Simulation summary

wurtzite-structure Al0.83Sc0.17N with 8.33% of its cation sites occupied by Ga, stress-free, one quasi-random Al36Sc8Ga4N48 cell, lowest unconstrained path found for polarization reversal in 48 formula units; PBEsol (remark: not checked against measurements); polarization switching barrier 75.4 meV per formula unit
ZrNi2Si2 [I4/mmm, no. 139], (111) top surface, current in that plane and perpendicular to [1-10], single crystal with fully diffuse surfaces; r²SCAN + a Boltzmann size-effect model (remark: not checked against measurements; its bulk resistivity comes from a calculation that missed its lab check); ρ_film (5 nm, 295 K) 15.3 μΩ·cm; ρ_film (10 nm, 295 K) 12.3 μΩ·cm; ρ_film (20 nm, 295 K) 10.6 μΩ·cm
the gas-phase protolysis RhH(CO)4 + HI → RhI(CO)4 + H2; PBE0-D3(BJ)//ωB97X-D3(BJ) (remark: the same calculation in ωB97M-V missed its lab check on activation energies); Δ‡H at 298 K (singlet PES, referenced to separated reactants) 98.0 kJ/mol
PH3 adsorbed on silicon (100)-(2×1) with one NH2 and one H on every dimer, the NH2 groups lined up on the same side of the row, coverage 0.85 per nm², intact; RPBE-D3//r²SCAN+rVV10 (remark: not checked against measurements); Ead (negative values indicate attraction to the surface) -0.20 eV
the aqueous equilibrium [Ni(H2O)6]²⁺ + C2H3N4⁻ ⇌ [Ni(C2H4N4)(OH)(H2O)4]⁺ + H2O, ligand, in any protonation state: 3-amino-1,2,4-triazole; ωB97M-V/SMD//B3LYP-D4 with no outer waters (remark: this method missed its lab check; the method's mean absolute error on like measurements is 8.1 log units); log stability constant (log₁₀ K) at 25 °C 9.9; standard free energy of reaction (ΔG°_r, 25 °C) -56.7 kJ/mol
amorphous Si2N2O functionalized with NH2 at 1.7/nm², OH at 3.4/nm² and NH at 3.4/nm², SnCl4 adsorbed, 1.18 nm² cell, gas at 10 Pa; transition-state theory on HSE06-D3(BJ)//r²SCAN+rVV10 (remark: not checked against measurements; one patch of a glass that a learned potential made; the slab has a lower form); base-10 logarithm of the equilibrium fractional coverage of the intact adsorbate at 250 °C, without reactions -2.3
MoI2 adsorbate on Mo(111); rev-vdW-DF2 (remark: this method missed its lab check); energy of formation from Mo(s), HI(g) and H2(g) -4.99 eV
isolated neutral O–Cr atom pair, lowest electronic state found, classical scattering by the repulsive part of the potential, by centre-of-mass energy; scalar-relativistic CCSD(T) (remark: not checked against measurements); cross section for momentum transfer at an energy of 100 eV 1.96 Å²; cross section for momentum transfer at an energy of 300 eV 1.17 Å²; cross section for momentum transfer at an energy of 1000 eV 0.579 Å²; cross section for momentum transfer at an energy of 3000 eV 0.242 Å²